HSE06 on r2SCAN geometries gives 3C-SiC:S (F-43m, [S] = 1.5×10²¹ cm⁻³, 3.12% of C sites) (periodically repeated neutral dopants, lattice constants fixed at the undoped r2SCAN values, no SOC) (remark: this method missed its lab check; the Fermi level is uncertain) an EF relative to the VB edge of 2.918 eV.
TASK on r2SCAN geometries predicts that anatase-phase TiO2 (space group I41/amd) with 1.56% of the O atoms replaced by F (9.1×10²⁰ cm⁻³) (periodically repeated neutral dopants, lattice constants fixed at the undoped r2SCAN values, no SOC) (remark: the same calculation in HSE06 missed its lab check) has an EF relative to the VB edge of 3.376 eV, an optical effective mass of the conduction electrons of 0.933 m0 and a Drude plasma frequency of 1.16 eV.